Q: What does r2SCAN+rVV10 give for cubic aluminum(100)/cubic lanthanum monotelluride (100)?
A: The work of separation is 1.24 J/m², the shortest distance across is 3.09 Å and the contact potential is 1.57 eV.

Task: estimate the HSE06 + spin-orbit coupling result for Mg$_{0.1875}$Cd$_{0.0625}$Zn$_{0.75}$O/Mg$_{0.3125}$Cd$_{0.0625}$Zn$_{0.625}$O on a (10$\bar{1}$0) Mg$_{0.1875}$Cd$_{0.0625}$Zn$_{0.75}$O substrate.
Answer: electron barrier from the first layer into the second 0.165 eV, calculated first layer's gap 2.70 eV and calculated second layer's gap 2.88 eV

Q: What does HSE06 with spin-orbit coupling where it matters, at 300 K give for Mg$_3$Se$_2$S in Cc?
A: The density-of-states mass of the electrons in HSE06 is 0.23 mₑ.

Task: estimate the r2SCAN+rVV10 with HSE06 band edges result for tetragonal Ca$_2$ZnN$_2$(110) covered by tetragonal tantalum tetratelluride (110) (remark: this method failed a lab check: a barrier's change between two metals on one substrate).
Answer: electron barrier 0.710 eV and hole barrier 0.889 eV

Q: What does r2SCAN+rVV10 with HSE06 band edges give for the trigonal palladium thiophosphate (0001)/rhombohedral SnSb$_2$Te$_4$(0001) heterointerface?
A: The valence offset (film less substrate) is -2.15 eV and the conduction offset (film less substrate) is 0.154 eV.

Task: estimate the r2SCAN+rVV10 result for the (010) surface of InGa2N3 in Cm.
Answer: ionization energy 5.69 eV

Q: What does r2SCAN+rVV10 give for cubic actinium dihydride (111)/cubic gallium arsenide (111)B, fit 2 (remark: this method failed a lab check: work of separation)?
A: The work of separation is 2.06 J/m².

Q: What does r2SCAN+rVV10 give for rhombohedral bismuth telluride (0001)/hexagonal potassium arsenide (0001), fit 2?
A: The work of separation is 0.434 J/m², the shortest distance across is 3.39 Å and the interface dipole is 2.04 eV.

Q: What does r2SCAN+rVV10 give for cubic platinum(111)/cubic LaPt$_2$(111)?
A: The work of separation is 4.12 J/m², the shortest distance across is 2.59 Å and the contact potential is 2.45 eV.

Task: estimate the r2SCAN+rVV10 with HSE06 band edges result for WSe2 on GaSe.
Answer: electron barrier from the lower sheet into the upper -0.168 eV

Q: What does r2SCAN with HSE06 band edges give for a Zr$_3$Sc/a-SiO$_2$ gate stack (remark: a learned potential made the glass; doubtful)?
A: The hole barrier is 5.64 eV.

Q: What does r²SCAN give for TiMo$_5$ in C2/m?
A: The density is 9.36 g/cm³, the energy above competing phases is 2 meV/atom, the cohesive energy is 5.59 eV/atom and the states at Fermi level is 0.53 per eV per atom.

Q: What does r2SCAN+rVV10 with HSE06 band edges give for P42/mbc PdSe(110) on P42/mnm SnO2(110)?
A: The valence offset (film less substrate) is 2.39 eV and the conduction offset (film less substrate) is 0.447 eV.

Task: estimate the r2SCAN+rVV10 with HSE06 band edges result for rhombohedral yttrium oxyfluoride (0001) covered by monoclinic Ir$_4$Si$_5$(10$\bar{1}$) (remark: this method failed a lab check: a barrier's change between two metals on one substrate).
Answer: electron barrier 2.83 eV and hole barrier 3.83 eV

Task: estimate the r2SCAN+rVV10 result for P42/mnm TiO2(100) on Fm-3m GeTe(100).
Answer: work of separation 0.293 J/m², shortest distance across 2.00 Å and interface dipole 0.741 eV

Q: What does r2SCAN+rVV10 with HSE06 band edges give for the rhombohedral cesium oxide (0001)/trigonal hafnium diselenide (0001) heterointerface?
A: The valence offset (film less substrate) is 0.258 eV and the conduction offset (film less substrate) is 1.53 eV.

Task: estimate the r2SCAN+rVV10 with HSE06 band edges result for the silicon carbide (110) [F$\bar{4}$3m]/rhombohedral boron subphosphide (10$\bar{1}$1) heterointerface.
Answer: valence offset (film less substrate) 0.0970 eV and conduction offset (film less substrate) -0.882 eV

Task: estimate the r2SCAN+rVV10 result for the 1L-ZrSe$_3$/ruthenium(0001) interface (remark: the sheet didn't stay whole).
Answer: unrelaxed work of separation 2.19 J/m², spacing 2.25 Å, work function of the contact 5.11 eV and change of vacuum level on adding the sheet -0.221 eV

Task: estimate the r2SCAN+rVV10 with HSE06 band edges result for the trigonal SrMg$_2$Sb$_2$(0001)/tetragonal lead titanate (100) heterointerface.
Answer: valence offset (film less substrate) 2.44 eV and conduction offset (film less substrate) 0.875 eV

Q: What does r2SCAN+rVV10 give for cubic TmTl(100)/hexagonal yttrium fluorosulfide (10$\bar{1}$0)?
A: The shortest distance across is 2.18 Å and the interface dipole is -0.00742 eV.

Task: estimate the r2SCAN+rVV10 with HSE06 band edges result for the monoclinic Cu$_2$SiSe$_3$(010)/tetragonal copper(I) sulfide (100) heterointerface.
Answer: valence offset (film less substrate) 0.137 eV and conduction offset (film less substrate) 0.233 eV

Task: estimate the r2SCAN+rVV10 result for cubic platinum(100)/cubic LaMg(100), fit 2.
Answer: work of separation 4.69 J/m², shortest distance across 2.86 Å and contact potential 3.27 eV

Task: estimate the r2SCAN+rVV10 result for cubic cuprous oxide (110)/tetragonal zinc tin antimonide (100).
Answer: work of separation 0.858 J/m², shortest distance across 2.39 Å and interface dipole 0.286 eV

Q: What does r2SCAN+rVV10 with HSE06 band edges give for rhombohedral silver thioarsenite (11$\bar{2}$0) covered by cubic cobalt(111) (remark: this method failed a lab check: a barrier's change between two metals on one substrate)?
A: The electron barrier is 0.713 eV and the hole barrier is 1.06 eV.